Task: estimate the PBEsol result for orthorhombic Hg₄Ag₂Pd₃ intermetallic [#42].
Answer: DOS within ~0.4 eV of EF 0.328 states/eV per atom and ΔE_mix vs. I4/mmm Hg₄Ag₅ and I4/mmm Hg₄Pd₅ -20.10 meV/atom

Q: What does PBEsol give for monoclinic Cd₂Zn₈Se₇STe₂ [#5]?
A: The electron band mass is 0.08 mₑ.

Q: What does LDA give for monoclinic zinc gallium sulfide ZnGa₂S₄ [#8]?
A: The DOS within ~0.4 eV of EF is 0.095 states/eV per atom.

Q: What does PBEsol give for the (001) face of tetragonal NiAu intermetallic [#129] (13.9 Å film)?
A: The surface energy γ is 1.15 J m⁻².

Q: What does r2SCAN give for lead substituting for aluminum in cubic ScAgCuAl intermetallic [#216] (1 in 8)?
A: The DOS within ~0.4 eV of EF is 0.340 states/eV per atom.

Task: estimate the SOGGA result for orthorhombic SrMg₂Rh intermetallic [#63].
Answer: E_form -0.23 eV/atom

Q: What does PBEsol+DMFT give for monoclinic Mo₂Re₂S₅Te₃ [#6]?
A: The maximum long-time d-shell magnetic moment in the paramagnetic phase is 0.130 μ_B and the largest equal-time local magnetic moment of any d shell is 1.768 μ_B.

Task: estimate the rVV10 result for trigonal W₃SnS₇Se [#156].
Answer: DOS within ~0.4 eV of EF 0.082 states/eV per atom

Task: estimate the r2SCAN result for the (11-20) surface of Ti4C2GeSn [P-6m2] (4.7 Å film).
Answer: mean nearest-neighbour distance 2.206 Å, vertical distance between the film's topmost and bottommost nuclei 3.151 Å and shortest interatomic distance d_min 1.987 Å

Q: What does LDA give for the (0001) face of hexagonal VRh₃ intermetallic [#194] (6.4 Å film)?
A: The DOS within ~0.2 eV of EF is 1.240 states/eV per atom.

Q: What does r2SCAN+SOC give for monoclinic scandium bismuth sulfide Sc₂BiS [#12]?
A: The DOS within ~0.4 eV of EF is 0.512 states/eV per atom.

Task: estimate the PBE0 result for trigonal PbRuTeO₆ [#149].
Answer: calculated widest band gap in the vicinity of the Fermi level 2.231 eV, calculated gap between the highest occupied and lowest unoccupied levels 2.231 eV and maximum local spin moment 1.539 μ_B

Q: What does HSE06 give for hexagonal HCoOCl [#186]?
A: The E_form is -1.30 eV/atom.

Task: estimate the r2SCAN+SOC result for arsenic substituting for sulfur (site 2 of 4) in rhombohedral mercury zinc sulfide HgZn₂S₃ [#146] (1 in 24).
Answer: energy of substitution 2.26 eV

Q: What does MS-B86bl give for the (110) face of tetragonal TiRu₂Ni₃Al₄ intermetallic [#99] (8.4 Å film)?
A: The WF is 4.53 eV.

Q: What does HSE06 give for the (101) surface of Rb4SSe [P4/mmm] (13.5 Å film)?
A: The mean nearest-neighbour distance is 3.398 Å, the vertical distance between the film's topmost and bottommost nuclei is 11.44 Å and the shortest interatomic distance d_min is 3.368 Å.